Calculations on wurtzite GaN co-doped with Ca (8.33% of cation sites) and Ti (8.33% of cation sites) (stress-free, Ga40Ca4Ti4N48 SQS supercell, one configuration) with r2SCAN+rVV10 yield an effective CN of Ga of 3.9, a d_mean(Ga), bond length of 1.949 angstrom, an effective CN of Ca of 4.0, a d_mean(Ca), bond length of 2.254 angstrom, an effective CN of Ti of 3.9 and a d_mean(Ti), bond length of 1.940 angstrom.
Calculations on wurtzite GaN with 16.7% Gd on the cation sublattice ((0001) film, biaxial strain ε = +3%, one quasi-random cation arrangement in a Ga40Gd8N48 cell) with r2SCAN+rVV10 yield an effective CN of Ga of 3.9, a d_mean(Ga), bond length of 1.985 angstrom, an effective CN of Gd of 4.1, a d_mean(Gd), bond length of 2.280 angstrom, an effective CN of N of 3.7 and a d_mean(N), bond length of 2.005 angstrom.
Calculations on layered hexagonal phase of GaN containing lithium at 2.08% and zirconium at 4.17% of the cation sites, constrained to stay flat (stress-free, Ga45Zr2LiN48 SQS supercell, one configuration) with r2SCAN+rVV10 yield an effective CN of Ga of 3.5, a d_mean(Ga), bond length of 1.941 angstrom, an effective CN of Zr of 4.3, a d_mean(Zr), bond length of 2.082 angstrom, an effective CN of Li of 3.4 and a d_mean(Li), bond length of 2.015 angstrom.
With r2SCAN+rVV10, we obtain for wurtzite GaN with 25% Gd on the cation sublattice (stress-free, Ga36Gd12N48 SQS supercell, one configuration) an effective CN of Ga of 4.0, a d_mean(Ga), bond length of 1.967 angstrom, an effective CN of Gd of 4.0, a d_mean(Gd), bond length of 2.257 angstrom, an effective CN of N of 3.6 and a d_mean(N), bond length of 1.999 angstrom.
Calculations on wurtzite GaN co-doped with Ca (12.5% of cation sites) and Hf (12.5% of cation sites) (stress-free, Ga36Ca6Hf6N48 SQS supercell, one configuration) with r2SCAN+rVV10 yield an effective CN of Ga of 3.9, a d_mean(Ga), bond length of 1.957 angstrom, an effective CN of Hf of 4.0, a d_mean(Hf), bond length of 2.050 angstrom, an effective CN of Ca of 4.0 and a d_mean(Ca), bond length of 2.273 angstrom.
Calculations on anatase TiO2 co-doped with 2 Ga and 1 W on Ti sites per 16 formula units (most stable of the configurations tested, unstressed P-4m2 structure) with r2SCAN+rVV10 (remark: not checked against measurements) yield an effective coordination number (ECN) of gallium of 6, a maximum atomic displacement of Ga relative to its ideal position of 0.03 angstrom, an average bond length at the W sites of 1.905 angstrom, a shortest nearest-neighbour bond length at W sites of 1.883 angstrom, an effective coordination number (ECN) of tungsten of 5.9 and a maximum atomic displacement of W relative to its ideal position of 0.00 angstrom.
With r2SCAN+rVV10, we obtain for Sr/Zr co-doped zinc-blende GaN (16.7% Sr and 16.7% Zr, as fractions of cation sites) (stress-free, Ga32Sr8Zr8N48 SQS supercell, one configuration) an effective CN of Ga of 3.9, a d_mean(Ga), bond length of 1.968 angstrom, an effective CN of Zr of 4.0, a d_mean(Zr), bond length of 2.081 angstrom, an effective CN of Sr of 4.0 and a d_mean(Sr), bond length of 2.431 angstrom.
With r2SCAN+rVV10, we obtain for orthorhombic Pca2_1 Hf0.5Zr0.5O2 with La and Ga on 3.12% and 3.12% of the cation sites and compensating V_O on 1.56% of the O sites (stress-free, Hf15Zr15LaGaO63 SQS supercell, one configuration) an effective CN of Ga of 4.8, a d_mean(Ga), bond length of 1.969 angstrom, an effective CN of O of 3.3 and a d_mean(O), bond length of 2.132 angstrom.
With r2SCAN+rVV10, we obtain for wurtzite GaN with 16.7% Y on the cation sublattice ((0001) film, biaxial strain ε = -3%, one quasi-random cation arrangement in a Ga40Y8N48 cell) an effective CN of Ga of 4.0, a d_mean(Ga), bond length of 1.935 angstrom, an effective CN of Y of 4.0, a d_mean(Y), bond length of 2.189 angstrom, an effective CN of N of 3.7 and a d_mean(N), bond length of 1.953 angstrom.
Calculations on wurtzite GaN with 16.7% Lu on the cation sublattice ((0001) film, biaxial strain ε = +1%, one quasi-random cation arrangement in a Ga40Lu8N48 cell) with r2SCAN+rVV10 yield an effective CN of Ga of 4.0, a d_mean(Ga), bond length of 1.965 angstrom, an effective CN of Lu of 4.0, a d_mean(Lu), bond length of 2.166 angstrom, an effective CN of N of 3.8 and a d_mean(N), bond length of 1.984 angstrom.
Calculations on monoclinic (P21/c) Hf0.5Zr0.5O2 where Gd and Ga occupy 3.12% and 3.12% of the cation sites and compensating vacancies occupy 1.56% of the O sites (stress-free, Hf15Zr15GdGaO63 SQS supercell, one configuration) with r2SCAN+rVV10 yield an effective CN of Ga of 4.6, a d_mean(Ga), bond length of 1.965 angstrom, an effective CN of O of 3.4 and a d_mean(O), bond length of 2.130 angstrom.
With r2SCAN+rVV10, we obtain for wurtzite GaN with 8.33% Lu on the cation sublattice ((0001) film, biaxial strain ε = -3%, one quasi-random cation arrangement in a Ga44Lu4N48 cell) an effective CN of Ga of 4.0, a d_mean(Ga), bond length of 1.924 angstrom, an effective CN of Lu of 4.0, a d_mean(Lu), bond length of 2.116 angstrom, an effective CN of N of 3.9 and a d_mean(N), bond length of 1.932 angstrom.
With r2SCAN+rVV10, we obtain for wurtzite GaN co-doped with Ca (4.17% of cation sites) and Hf (4.17% of cation sites) (stress-free, Ga44Ca2Hf2N48 SQS supercell, one configuration) an effective CN of Ga of 4.0, a d_mean(Ga), bond length of 1.950 angstrom, an effective CN of Ca of 4.0, a d_mean(Ca), bond length of 2.243 angstrom, an effective CN of Hf of 4.0 and a d_mean(Hf), bond length of 2.039 angstrom.
With r2SCAN+rVV10, we obtain for B-doped zinc-blende GaN (4.17% of cations replaced) (stress-free, Ga46B2N48 SQS supercell, one configuration) an effective CN of Ga of 4.0, a d_mean(Ga), bond length of 1.941 angstrom, an effective CN of B of 4.0, a d_mean(B), bond length of 1.652 angstrom, an effective CN of N of 3.8 and a d_mean(N), bond length of 1.916 angstrom.
Calculations on antipolar orthorhombic Hf0.5Zr0.5O2 (Pbca) with 6.25 cat.% La, 6.25 cat.% Ga and charge-compensating oxygen vacancies (3.12% of O sites) (stress-free, Hf14Zr14La2Ga2O62 SQS supercell, one configuration) with r2SCAN+rVV10 yield an effective CN of Ga of 5.4, a d_mean(Ga), bond length of 1.991 angstrom, an effective CN of O of 3.3 and a d_mean(O), bond length of 2.130 angstrom.
Calculations on B-substituted GaN in the layered hexagonal phase, kept flat, with B at 4.17% cation-site occupancy (-2% biaxial strain relative to the wurtzite phase's (0001) plane, one Ga46B2N48 SQS cell) with r2SCAN+rVV10 yield an effective CN of Ga of 3.1, a d_mean(Ga), bond length of 1.835 angstrom, an effective CN of B of 3.0, a d_mean(B), bond length of 1.464 angstrom, an effective CN of N of 2.9 and a d_mean(N), bond length of 1.791 angstrom.
Calculations on rock salt GaN with Mg on 25% of the cation sites and Nb on 12.5% of the cation sites (stress-free, one quasi-random Ga30Mg12Nb6N48 cell) with r2SCAN+rVV10 yield an effective CN of Ga of 5.7, a d_mean(Ga), bond length of 2.110 angstrom, an effective CN of Nb of 5.4, a d_mean(Nb), bond length of 2.078 angstrom, an effective CN of Mg of 5.9 and a d_mean(Mg), bond length of 2.189 angstrom.
With r2SCAN+rVV10, we obtain for antipolar orthorhombic Pbca ZrO2 with cation fractions of 3.12% gallium and 3.12% niobium (stress-free, Zr30GaNbO64 SQS supercell, one configuration) an effective CN of Ga of 5.8, a d_mean(Ga), bond length of 2.047 angstrom, an effective CN of Zr of 6.8, a d_mean(Zr), bond length of 2.148 angstrom, an effective CN of Nb of 6.6 and a d_mean(Nb), bond length of 2.047 angstrom.
Calculations on wurtzite GaN co-doped with Mg (16.7% of cation sites) and Si (16.7% of cation sites) ((0001) film, biaxial strain ε = 0%, one quasi-random cation arrangement in a Ga32Mg8Si8N48 cell) with r2SCAN+rVV10 yield an effective CN of Ga of 3.9, a d_mean(Ga), bond length of 1.938 angstrom, an effective CN of Mg of 3.9, a d_mean(Mg), bond length of 2.033 angstrom, an effective CN of Si of 3.9 and a d_mean(Si), bond length of 1.773 angstrom.
With r2SCAN+rVV10, we obtain for layered hexagonal (held flat) Ga0.75Sc0.25N with Lu on 12.5% of the cation sites (stress-free, one quasi-random Ga30Sc12Lu6N48 cell) an effective CN of Ga of 3.9, a d_mean(Ga), bond length of 1.997 angstrom, an effective CN of Lu of 4.8, a d_mean(Lu), bond length of 2.202 angstrom, an effective CN of Sc of 4.7 and a d_mean(Sc), bond length of 2.133 angstrom.
With r2SCAN+rVV10, we obtain for Mg/Si co-doped zinc-blende GaN (16.7% Mg and 16.7% Si, as fractions of cation sites) (stress-free, Ga32Mg8Si8N48 SQS supercell, one configuration) an effective CN of Ga of 3.9, a d_mean(Ga), bond length of 1.940 angstrom, an effective CN of Si of 3.9, a d_mean(Si), bond length of 1.772 angstrom, an effective CN of Mg of 3.9 and a d_mean(Mg), bond length of 2.028 angstrom.
Calculations on wurtzite GaN with 25% B on the cation sublattice (stress-free, Ga36B12N48 SQS supercell, one configuration) with r2SCAN+rVV10 yield an effective CN of Ga of 4.0, a d_mean(Ga), bond length of 1.927 angstrom, an effective CN of B of 3.8, a d_mean(B), bond length of 1.625 angstrom, an effective CN of N of 3.2 and a d_mean(N), bond length of 1.783 angstrom.
Calculations on B1-phase GaN with Mg occupying 12.5% and Zr occupying 12.5% of cation sites (stress-free, Ga36Mg6Zr6N48 SQS supercell, one configuration) with r2SCAN+rVV10 yield an effective CN of Ga of 5.9, a d_mean(Ga), bond length of 2.119 angstrom, an effective CN of Zr of 5.9, a d_mean(Zr), bond length of 2.186 angstrom, an effective CN of Mg of 5.9 and a d_mean(Mg), bond length of 2.194 angstrom.
With r2SCAN+rVV10, we obtain for wurtzite GaN co-doped with Ca (8.33% of cation sites) and Sn (8.33% of cation sites) (stress-free, Ga40Ca4Sn4N48 SQS supercell, one configuration) an effective CN of Ga of 3.9, a d_mean(Ga), bond length of 1.952 angstrom, an effective CN of Ca of 4.0, a d_mean(Ca), bond length of 2.257 angstrom, an effective CN of Sn of 4.0 and a d_mean(Sn), bond length of 2.066 angstrom.
Calculations on La-substituted GaN in the layered hexagonal phase, kept flat, with La at 8.33% cation-site occupancy (-3% biaxial strain relative to the wurtzite phase's (0001) plane, one Ga44La4N48 SQS cell) with r2SCAN+rVV10 yield an effective CN of Ga of 3.2, a d_mean(Ga), bond length of 1.861 angstrom, an effective CN of La of 3.5, a d_mean(La), bond length of 2.321 angstrom, an effective CN of N of 3.0 and a d_mean(N), bond length of 1.861 angstrom.
With r2SCAN+rVV10, we obtain for polar orthorhombic (Pca21) Hf0.5Zr0.5O2 with Ga on 6.25% of the cation sites and compensating vacancies on 1.56% of the O sites (clamped to the polar phase's (001) plane at -1% biaxial strain, in its own lowest orientation, one quasi-random Hf15Zr15Ga2O63 cell) an effective CN of Ga of 5.1, a d_mean(Ga), bond length of 1.968 angstrom, an effective CN of Hf of 6.7, a d_mean(Hf), bond length of 2.122 angstrom, an effective CN of Zr of 6.6 and a d_mean(Zr), bond length of 2.130 angstrom.
Calculations on layered hexagonal (held flat) GaN with As on 8.33% of the anion sites (stress-free, Ga48N44As4 cell) with r2SCAN+rVV10 yield an effective CN of Ga of 2.9, a d_mean(Ga), bond length of 1.918 angstrom, an effective CN of N of 3.1, a d_mean(N), bond length of 1.909 angstrom, an effective CN of As of 4.6 and a d_mean(As), bond length of 2.319 angstrom.
Calculations on Sc-substituted GaN in the layered hexagonal phase, kept flat, with Sc at 50% cation-site occupancy (+3% biaxial strain relative to the wurtzite phase's (0001) plane, one Ga24Sc24N48 SQS cell) with r2SCAN+rVV10 yield an effective CN of Ga of 4.0, a d_mean(Ga), bond length of 1.994 angstrom, an effective CN of Sc of 4.7, a d_mean(Sc), bond length of 2.124 angstrom, an effective CN of N of 4.3 and a d_mean(N), bond length of 2.057 angstrom.
With r2SCAN+rVV10, we obtain for wurtzite GaN co-doped with Ca (8.33% of cation sites) and Si (8.33% of cation sites) (stress-free, Ga40Ca4Si4N48 SQS supercell, one configuration) an effective CN of Ga of 3.9, a d_mean(Ga), bond length of 1.944 angstrom, an effective CN of Ca of 4.0, a d_mean(Ca), bond length of 2.232 angstrom, an effective CN of Si of 3.9 and a d_mean(Si), bond length of 1.790 angstrom.
With r2SCAN+rVV10, we obtain for wurtzite GaN with Zn on 12.5% of the cation sites and W on 4.17% of the cation sites (stress-free, one quasi-random Ga40Zn6W2N48 cell) an effective CN of Ga of 3.9, a d_mean(Ga), bond length of 1.941 angstrom, an effective CN of Zn of 3.9, a d_mean(Zn), bond length of 2.018 angstrom, an effective CN of W of 4.0 and a d_mean(W), bond length of 1.874 angstrom.
With r2SCAN+rVV10, we obtain for planar-constrained hexagonal h-GaN doped with Si on 12.5% of cation sites and charge-balanced by 4.17% cation vacancies (stress-free, Ga40Si6N48 SQS supercell, one configuration) an effective CN of Ga of 3.5, a d_mean(Ga), bond length of 1.927 angstrom, an effective CN of Si of 3.8, a d_mean(Si), bond length of 1.780 angstrom, an effective CN of N of 3.4 and a d_mean(N), bond length of 1.899 angstrom.
Calculations on In-doped zinc-blende GaN (16.7% of cations replaced) (stress-free, Ga40In8N48 SQS supercell, one configuration) with r2SCAN+rVV10 yield an effective CN of Ga of 4.0, a d_mean(Ga), bond length of 1.953 angstrom, an effective CN of In of 4.0, a d_mean(In), bond length of 2.122 angstrom, an effective CN of N of 3.9 and a d_mean(N), bond length of 1.970 angstrom.